Simulation summary

When tris(acetylacetonato)rhodium adsorbed on clean (100) surface of TiN (1.78 nm² cell) is calculated with r2SCAN+rVV10 (remark: crowded by its periodic images; the adsorbed molecule has a nearly broken bond), the shortest Rh–Ti distance between the molecule and the surface (Rh in the molecule, Ti in the surface) is 2.45 Å, the shortest O–Ti distance between the molecule and the surface (O in the molecule, Ti in the surface) is 1.94 Å, the percentage elongation of the most stretched Rh-O bond of the adsorbate is 117 % and the net Bader charge of the adsorbed molecule is -1.85 e.